Hf$_{2}$ZrSnS$_{8}$ [#1], P1-type ordering
functional: HSE06+D3(BJ)
computed bandgap: 1.47 eV

C$_{15}$Bi$_{2}$O$_{15}$W$_{3}$ [#2], at 0.5 GPa
functional: LDA
computed min. direct gap: 2.031 eV